According to r2SCAN, FeIrAs$_4$ (iron iridium arsenide) (No. 10) has a sizes of spin moments (with spin-orbit coupling, Fe) of 0.92 μB and a sizes of spin moments (with spin-orbit coupling, Ir) of 0.26 μB.
At the r2SCAN level, SrCaPdSi$_3$ (strontium calcium palladium silicide) (No. 69) shows a shear modulus of 44.1 GPa, a Young's modulus of 110 GPa, a Poisson ratio of 0.25, a density of 4.00 g/cm³, a hydrostatic bulk modulus of 68.5 GPa and a universal anisotropy index of 0.56.
According to r²SCAN+U+rVV10, NaMnBr$_4$ (sodium manganese bromide) (No. 15) has an electron mass (along a) of 1.3 m_e, an electron mass (along b) of 9.7 m_e and an electron mass (normal to the ab plane) of 16 m_e.
At the r2SCAN level, intermetallic ScNiZn$_4$ (No. 12) shows a plasma frequency of 4.64 eV, a rms Fermi velocity of 5.49 ×10⁵ m/s, a resistivity times mean free path of 13.3 ×10⁻¹⁶ Ω m², a lowest plasma frequency of 3.88 eV, a highest plasma frequency of 5.01 eV and a resistivity times mean free path along best axis of 11.4 ×10⁻¹⁶ Ω m².
At the r2SCAN level, intermetallic Pd$_2$Au$_2$Zn$_3$ (No. 12) shows a nearest neighbours (Au–Zn) of 2.59 Å and a nearest neighbours (Pd–Zn) of 2.64 Å.
At the r²SCAN+rVV10 shifted to the HSE06 gap level, C4H10O3S (P21/c) shows a refractive index at long wavelengths of 1.62, an electronic permittivity of 2.63, a refractive index at 589 nm of 1.64, a birefringence at long wavelengths of 0.051, a birefringence at 589 nm of 0.054 and a Abbe number of 58.
At the r²SCAN+rVV10 level, Fr2TlAs (Amm2) shows an electron mass (along b) of 0.39 m_e, an electron mass (along a) of 0.52 m_e and an electron mass (along c) of 1.4 m_e.
At the r²SCAN+rVV10 level, KLiInCl$_3$ (potassium lithium indium chloride) (No. 11) shows a distance to the next valence band of 0.19 eV.